Formula, Space group, Case, Method, Average electron effective mass [m_0], experiment
KCl, Fm-3m, at 3 GPa, GLLB-SC, 0.48, "KCl (Fm-3m) at ambient pressure: electron mass = 0.92 m_e (polaron, cyclotron resonance)"
Mg4Ta2Se9, P-3c1, -, DFT (PBEsol), 0.26, -
InGaO3 II, -, (0001) in-plane biaxial strain of -1%, rev-vdW-DF2, 0.19, -
MgVAsO6, Cm, -, DFT-LDA, 2.75, -